Simulation summary

With DFT (LDA), we obtain for cubic ScN (pressurized to 4 GPa) a calculated energy band gap of 0.00 eV. In experiments on ScN (Fm-3m) at ambient pressure, the band gap is 0.9 eV.